AgMgY$_{2}$ (Fm$\bar{3}$m, #225)
functional: LDA
elastic stiffness c44: 36.53 GPa
Poisson's ratio (Hill): 0.326
longitudinal wave velocity of the polycrystalline aggregate: 4.190 km s⁻¹
transverse wave speed c$_{T}$ in a polycrystalline solid: 2.128 km s⁻¹
θ$_{D}$^el: 247.7 K

Al$_{2}$As$_{2}$GaP (I$\bar{4}$m2, #119)
functional: GFN1-xTB (tight binding)
elastic stiffness c44: 41.95 GPa
Poisson's ratio (Hill): 0.286
Vickers hardness (empirical model): 4.888 GPa
longitudinal wave velocity of the polycrystalline aggregate: 5.332 km s⁻¹
transverse wave speed c$_{T}$ in a polycrystalline solid: 2.919 km s⁻¹
θ$_{D}$^el: 344.9 K

AlMoNiW (F$\bar{4}$3m, #216)
functional: PBEsol
elastic stiffness c44: 99.49 GPa
Poisson's ratio (Hill): 0.363
longitudinal wave velocity of the polycrystalline aggregate: 5.404 km s⁻¹
transverse wave speed c$_{T}$ in a polycrystalline solid: 2.503 km s⁻¹
θ$_{D}$^el: 348.4 K

Ta5Mo (P-3m1)
functional: EAM (force field)
elastic stiffness c44: 67.97 GPa
Poisson's ratio (Hill): 0.335
longitudinal wave velocity of the polycrystalline aggregate: 4.379 km s⁻¹
transverse wave speed c$_{T}$ in a polycrystalline solid: 2.181 km s⁻¹
θ$_{D}$^el: 280.4 K

Al$_{3}$AsGa$_{3}$Sb$_{5}$ (P3m1, #156)
functional: PBEsol
elastic stiffness c44: 24.43 GPa
Poisson's ratio (Hill): 0.268
Vickers hardness (empirical model): 4.544 GPa
longitudinal wave velocity of the polycrystalline aggregate: 4.431 km s⁻¹
transverse wave speed c$_{T}$ in a polycrystalline solid: 2.494 km s⁻¹
θ$_{D}$^el: 272.5 K

LaHgSbO (P4/nmm)
functional: MACE-MPA-0 (machine-learned potential)
elastic stiffness c44: 13.44 GPa
Poisson's ratio (Hill): 0.399

GeKSb (P3m1, #156)
functional: PBEsol
elastic stiffness c44: 15.08 GPa
Poisson's ratio (Hill): 0.257
longitudinal wave velocity of the polycrystalline aggregate: 3.488 km s⁻¹
transverse wave speed c$_{T}$ in a polycrystalline solid: 1.996 km s⁻¹
θ$_{D}$^el: 209.6 K

Ta3NbCr2 (P4/mmm)
functional: SevenNet-0 (machine-learned potential)
elastic stiffness c44: 11.20 GPa
Poisson's ratio (Hill): 0.457
longitudinal wave velocity of the polycrystalline aggregate: 4.298 km s⁻¹
transverse wave speed c$_{T}$ in a polycrystalline solid: 1.214 km s⁻¹
θ$_{D}$^el: 163.0 K